First-principles data

delta-WN [#187] by PBE (remark: doubtful: it includes the strain energy of another functional's geometry) → ΔEf -0.25 eV atom⁻¹ [lab value: formation enthalpy -24.5 kJ/mol (δ, WC-type, 298 K)]
Ta₃MoCo₂ [#42] by PBEsol → ΔEf -0.22 eV atom⁻¹
Mg₃RuC₄ [#71] by PW91 (remark: doubtful: it includes the strain energy of another functional's geometry) → ΔEf 0.14 eV atom⁻¹
In4P2AsSb [Pmm2] by PW91 (remark: doubtful: it includes the strain energy of another functional's geometry) → ΔEf -0.19 eV atom⁻¹
GeSi₃C₃Sn [#8] by PET-OMat-S (machine-learned potential) → ΔEf 0.25 eV atom⁻¹
Sc₃InN₄ [#12] by PBEsol → ΔEf -1.50 eV atom⁻¹
TiVCo₆N₂ [#225] by MACE-MPA-0 (machine-learned potential) → ΔEf -0.11 eV atom⁻¹
KLaTi₂O₆ [#121] by LDA (remark: doubtful: it includes the strain energy of another functional's geometry) → ΔEf -3.36 eV atom⁻¹
SnGeSi₂O₈ [#5] by PBE → ΔEf -2.10 eV atom⁻¹
LiBaB₃S₆ [#9] by PBE+D3 → ΔEf -1.03 eV atom⁻¹
SrCaGe [#62] by revTPSS (remark: doubtful: it includes the strain energy of another functional's geometry) → ΔEf -0.67 eV atom⁻¹
Zn₂GeP₂Cl₂ [#5], two-dimensional crystal, 1 layer by PBE+D3(BJ) → ΔEf -0.19 eV atom⁻¹
rhombohedral Ca₃SiO₅ by SevenNet-l3i5 (machine-learned potential) → ΔEf -3.00 eV atom⁻¹ [lab value: formation enthalpy -700.6 kcal/mol, or -3.376 eV/atom (hatrurite)]
Ti₅C₂N₃ [#12] by PBEsol → ΔEf -1.58 eV atom⁻¹
HfSi₂N₄ [#6] by PBE (remark: doubtful: it includes the strain energy of another functional's geometry) → ΔEf -1.09 eV atom⁻¹
Sn₂GeSi [#156] by LDA → ΔEf 0.13 eV atom⁻¹